Simulation summary

crystal & symmetry & system & method & remark & result \\
\hline
tetragonal WMn2In intermetallic & P4/mmm & - & PBEsol+DMFT & - & maximum long-time d-shell magnetic moment in the paramagnetic phase 0.751 Bohr magnetons; largest instantaneous d-shell moment m_inst 2.070 Bohr magnetons; quasiparticle mass renormalization 1.826 \\
CoSn4 & P4/nbm & +1% biaxial strain in the (001) plane, other dimensions held & PBEsol+DMFT & - & maximum long-time d-shell magnetic moment in the paramagnetic phase 0.137 Bohr magnetons; largest instantaneous d-shell moment m_inst 1.369 Bohr magnetons; quasiparticle mass renormalization 1.211 \\
hexagonal TiTe (titanium monotelluride) & P-6m2 & - & PBEsol+DMFT & - & maximum long-time d-shell magnetic moment in the paramagnetic phase 0.127 Bohr magnetons; largest instantaneous d-shell moment m_inst 1.705 Bohr magnetons; quasiparticle mass renormalization 1.268 \\
monoclinic manganese vanadium selenide (MnVSe3) & P2_1/m & - & PBEsol+DMFT & - & maximum long-time d-shell magnetic moment in the paramagnetic phase 3.537 Bohr magnetons; largest instantaneous d-shell moment m_inst 3.716 Bohr magnetons \\
trigonal cobalt gallium germanide (Co2Ga2Ge) & P-3m1 & biaxially strained by -1% in the (0001) plane & PBEsol+DMFT & - & maximum long-time d-shell magnetic moment in the paramagnetic phase 0.151 Bohr magnetons; largest instantaneous d-shell moment m_inst 1.355 Bohr magnetons; quasiparticle mass renormalization 1.325 \\
monoclinic nickel copper selenide (Ni2CuSe6) & C2/m & - & PBEsol+DMFT & - & maximum long-time d-shell magnetic moment in the paramagnetic phase 0.057 Bohr magnetons; largest instantaneous d-shell moment m_inst 1.079 Bohr magnetons; quasiparticle mass renormalization 1.089 \\
C12H11Cl3CoN6 & P-1 & at 1 GPa & PBEsol+DMFT & - & maximum long-time d-shell magnetic moment in the paramagnetic phase 2.831 Bohr magnetons; largest instantaneous d-shell moment m_inst 2.864 Bohr magnetons \\
orthorhombic Ti3Co5 intermetallic & Cmmm & - & PBEsol+DMFT & - & maximum long-time d-shell magnetic moment in the paramagnetic phase 0.313 Bohr magnetons; largest instantaneous d-shell moment m_inst 1.616 Bohr magnetons; quasiparticle mass renormalization 1.494 \\
rhombohedral ruthenium hafnium vanadium nitride (Ru2HfVN4) & R3m & in the Al2HfVN4 lattice & PBEsol+DMFT & - & maximum long-time d-shell magnetic moment in the paramagnetic phase 0.332 Bohr magnetons; largest instantaneous d-shell moment m_inst 1.659 Bohr magnetons; quasiparticle mass renormalization 1.276 \\
trigonal potassium manganese vanadium fluoride (KMnVF6) & P312 & biaxially strained by -2% in the (0001) plane & PBEsol+DMFT & - & maximum long-time d-shell magnetic moment in the paramagnetic phase 4.914 Bohr magnetons; largest instantaneous d-shell moment m_inst 4.923 Bohr magnetons \\
rhombohedral calcium ruthenium lead oxide (CaRuPb2O6) & R-3 & R-3 site ordering, fraction of unlike pairs = 57% & PBEsol+DMFT & - & maximum long-time d-shell magnetic moment in the paramagnetic phase 1.275 Bohr magnetons; largest instantaneous d-shell moment m_inst 2.040 Bohr magnetons \\
monoclinic CrAsS2 & C2/m & in the CrSbS2 lattice & PBEsol+DMFT & - & maximum long-time d-shell magnetic moment in the paramagnetic phase 3.098 Bohr magnetons; largest instantaneous d-shell moment m_inst 3.323 Bohr magnetons \\
trigonal titanium niobium chromium nitride (Ti2Nb3CrN6) & P3m1 & in the Hf2Nb3CrN6 lattice & PBEsol+DMFT & - & maximum long-time d-shell magnetic moment in the paramagnetic phase 2.405 Bohr magnetons; largest instantaneous d-shell moment m_inst 2.761 Bohr magnetons \\
Ca2Co3Zn & R-3m & - & PBEsol+DMFT & - & maximum long-time d-shell magnetic moment in the paramagnetic phase 0.673 Bohr magnetons; largest instantaneous d-shell moment m_inst 1.471 Bohr magnetons; quasiparticle mass renormalization 2.368 \\
Ir7Ni & Fm-3m & +3% uniaxial strain along [110], other dimensions held & PBEsol+DMFT & - & maximum long-time d-shell magnetic moment in the paramagnetic phase 0.339 Bohr magnetons; largest instantaneous d-shell moment m_inst 1.043 Bohr magnetons; quasiparticle mass renormalization 1.199 \\
trigonal cobalt nickel tungsten phosphide (CoNiW2P4) & P-3m1 & at a pressure of 1.5 GPa & PBEsol+DMFT & - & maximum long-time d-shell magnetic moment in the paramagnetic phase 0.083 Bohr magnetons; largest instantaneous d-shell moment m_inst 1.306 Bohr magnetons; quasiparticle mass renormalization 1.115 \\
trigonal Fe3CoPdMn intermetallic & P3m1 & - & PBEsol+DMFT & - & maximum long-time d-shell magnetic moment in the paramagnetic phase 3.572 Bohr magnetons; largest instantaneous d-shell moment m_inst 3.728 Bohr magnetons \\
tetragonal cobalt nickel phosphide (CoNiP) & P4/nmm & (100) in-plane biaxial strain of +3%, no out-of-plane cell relaxation & PBEsol+DMFT & - & maximum long-time d-shell magnetic moment in the paramagnetic phase 0.106 Bohr magnetons; largest instantaneous d-shell moment m_inst 1.410 Bohr magnetons; quasiparticle mass renormalization 1.366 \\
La2NiCuSi4 & Amm2 & -2.4% biaxial strain in the (001) plane & PBEsol+DMFT & - & maximum long-time d-shell magnetic moment in the paramagnetic phase 0.011 Bohr magnetons; largest instantaneous d-shell moment m_inst 0.979 Bohr magnetons; quasiparticle mass renormalization 1.043 \\
tetragonal Rh5Fe intermetallic & P4/mmm & - & PBEsol+DMFT & not the ground state & maximum long-time d-shell magnetic moment in the paramagnetic phase 2.024 Bohr magnetons; largest instantaneous d-shell moment m_inst 2.544 Bohr magnetons \\
tetragonal Co2B (dicobalt boride) & I4/mcm & - & PBEsol+DMFT & - & maximum long-time d-shell magnetic moment in the paramagnetic phase 0.456 Bohr magnetons; largest instantaneous d-shell moment m_inst 1.493 Bohr magnetons; quasiparticle mass renormalization 1.772 \\
orthorhombic ZrMnPt2 intermetallic & Pmmm & (001) in-plane biaxial strain of +1%, no out-of-plane cell relaxation & PBEsol+DMFT & not the ground state & maximum long-time d-shell magnetic moment in the paramagnetic phase 3.081 Bohr magnetons; largest instantaneous d-shell moment m_inst 3.347 Bohr magnetons \\
rhombohedral bismuth vanadium chloride (BiVCl6) & R-3 & uniaxial strain ε = -2% along [0001] & PBEsol+DMFT & - & maximum long-time d-shell magnetic moment in the paramagnetic phase 2.013 Bohr magnetons; largest instantaneous d-shell moment m_inst 2.241 Bohr magnetons \\
orthorhombic zirconium cobalt silicide (ZrCoSi) & Pnma & biaxially strained by -3% in the (100) plane & PBEsol+DMFT & - & maximum long-time d-shell magnetic moment in the paramagnetic phase 0.127 Bohr magnetons; largest instantaneous d-shell moment m_inst 1.397 Bohr magnetons; quasiparticle mass renormalization 1.161 \\
monoclinic YMn3In9 intermetallic & C2/m & - & PBEsol+DMFT & - & maximum long-time d-shell magnetic moment in the paramagnetic phase 3.085 Bohr magnetons; largest instantaneous d-shell moment m_inst 3.330 Bohr magnetons \\
LaYMn4Si4 & Cmmm & - & PBEsol+DMFT & - & maximum long-time d-shell magnetic moment in the paramagnetic phase 2.215 Bohr magnetons; largest instantaneous d-shell moment m_inst 2.793 Bohr magnetons \\
orthorhombic Fe5Pt4Ni intermetallic & Pmmm & biaxially strained by +3.6% in the (001) plane & PBEsol+DMFT & - & maximum long-time d-shell magnetic moment in the paramagnetic phase 2.663 Bohr magnetons; largest instantaneous d-shell moment m_inst 2.865 Bohr magnetons \\
tetragonal CrO (chromium(II) oxide) & P4_2/mmc & in the CuO lattice & PBEsol+DMFT & - & maximum long-time d-shell magnetic moment in the paramagnetic phase 3.728 Bohr magnetons; largest instantaneous d-shell moment m_inst 3.817 Bohr magnetons \\
cubic Ni7Sn intermetallic & Fm-3m & at a pressure of 1.5 GPa & PBEsol+DMFT & - & maximum long-time d-shell magnetic moment in the paramagnetic phase 0.292 Bohr magnetons; largest instantaneous d-shell moment m_inst 1.050 Bohr magnetons; quasiparticle mass renormalization 2.033 \\
cubic YCrNi4 intermetallic & F-43m & - & PBEsol+DMFT & - & maximum long-time d-shell magnetic moment in the paramagnetic phase 4.358 Bohr magnetons; largest instantaneous d-shell moment m_inst 4.440 Bohr magnetons \\
cubic Ba2MnWO6 (barium manganese tungstate) & Fm-3m & at a pressure of 10 GPa & PBEsol+DMFT & - & maximum long-time d-shell magnetic moment in the paramagnetic phase 4.758 Bohr magnetons; largest instantaneous d-shell moment m_inst 4.783 Bohr magnetons \\
tetragonal scandium copper sulfide (Sc2Cu2S5) & P4_2/m & - & PBEsol+DMFT & - & maximum long-time d-shell magnetic moment in the paramagnetic phase 0.032 Bohr magnetons; largest instantaneous d-shell moment m_inst 0.471 Bohr magnetons; quasiparticle mass renormalization 1.015 \\